First-principles data

As measured, Ag2S (β) has an electron mass of 0.23 m_e. Within DFT-r2SCAN, Ag2S in Pn-3m is found to have an average electron effective mass of 0.36 m_0. Within DFT (LDA), SeI₂ in #136 (remark: doubtful: the gap is so narrow that the bands may be inverted) is found to have an average electron effective mass of 0.33 m_0. Within GFN1-xTB (tight binding), GeSi₅N₈ in #6 (-0.75% biaxial strain in the (001) plane) is found to have an average electron effective mass of 0.85 m_0. InGaO₃ in #161 (+1.5% uniaxial strain along [0001]) was studied in PBE+D3, where its average electron effective mass equals 0.18 m_0. Within DFT-r2SCAN, Ga7BP8 in Pm is found to have an average electron effective mass of 0.27 m_0. Within DFT-PBE, WMoTe₄ in #9 (remark: doubtful) is found to have an average electron effective mass of 0.50 m_0. KH₂N in #82 was studied in DFT-PBEsol, where its average electron effective mass equals 0.57 m_0. W₃MoS₈ in #44 (-1% biaxial strain in the (010) plane) was studied in GFN1-xTB (tight binding) (remark: doubtful), where its average electron effective mass equals 1.12 m_0. In the lab, unstrained WO3 (P21/c) shows an electron mass of 0.9 m_e (298 K, approximate value). hexagonal WO3 in P6/mmm (+1% uniaxial strain along [11-20]) was studied in GLLB-SC (remark: doubtful), where its average electron effective mass equals 0.40 m_0. HfGeO₄ in #115 was studied in r2SCAN+rVV10, where its average electron effective mass equals 0.28 m_0. In the lab, unstrained Nb2O5 (phase not stated) shows an electron mass of 3 m_e (density-of-states). Nb₂O₅ in #55 (+1% uniaxial strain along [010]) was studied in revTPSS, where its average electron effective mass equals 1.02 m_0. MgZn₂Te₃ in #156 was studied in rSCAN, where its average electron effective mass equals 0.13 m_0. In₃Al₃PAs₅ in #156 was studied in DFT-PBEsol, where its average electron effective mass equals 0.06 m_0. BiAl₃O₆ in #6 was studied in DFT-PBE, where its average electron effective mass equals 0.70 m_0. Within DFT-PBEsol, SnSiO₄ in #5 is found to have an average electron effective mass of 0.64 m_0. Within DFT-PBE, CdScInO4 in R3m (+1.5% uniaxial strain along [0001]) is found to have an average electron effective mass of 0.24 m_0. Within DFT-PBE, Pb₂HfTiO₆ in #99 (-1.5% biaxial strain in the (100) plane) is found to have an average electron effective mass of 0.52 m_0. CdMgTe₂ in #156 (-1.6% biaxial strain in the (0001) plane) was studied in DFT-PBEsol, where its average electron effective mass equals 0.11 m_0. PAsO4 in Pnma (-1.6% biaxial strain in the (001) plane) was studied in r2SCAN+rVV10, where its average electron effective mass equals 1.18 m_0. Within DFT-r2SCAN, Be₄Te₃Se in #215 is found to have an average electron effective mass of 0.38 m_0. An isolated sheet of SnPtS₂Se₂ was studied in DFT-PBEsol, where its average electron effective mass equals 0.48 m_0. MgZnSSe in #156 was studied in DFT-PBE, where its average electron effective mass equals 0.16 m_0. BaSrSb₄O₁₂ in #10 (-0.75% biaxial strain in the (001) plane) was studied in DFT-PBE, where its average electron effective mass equals 0.42 m_0. Within GFN1-xTB (tight binding), h-BN in #194 (-2.4% uniaxial strain along [11-20], other dimensions held) is found to have an average electron effective mass of 0.70 m_0. Within rVV10, Mg4HfSnO8 in C2/m is found to have an average electron effective mass of 0.35 m_0. ScLuAl₂O₆ in #146 was studied in DFT-PBE, where its average electron effective mass equals 3.30 m_0. Within DFT-PBE, Mg₂Zn₂TeSe₃ in #42 (-0.75% biaxial strain in the (001) plane) is found to have an average electron effective mass of 0.14 m_0. PbZrO₃ in #99 (+1% biaxial strain in the (001) plane) was studied in DFT-PBEsol, where its average electron effective mass equals 0.33 m_0. ZnPtO₃ in #63 (at 6 GPa) was studied in DFT-r2SCAN, where its average electron effective mass equals 0.94 m_0. TeI₂ in #136 was studied in r2SCAN+D3(BJ), where its average electron effective mass equals 0.56 m_0. Within DFT-PBEsol, TaVNb₂O₁₀ in #8 (remark: doubtful) is found to have an average electron effective mass of 0.59 m_0. Within DFT-PBEsol, KScHf₂O₆ in #38 (at 15 GPa) (remark: doubtful) is found to have an average electron effective mass of 2.71 m_0.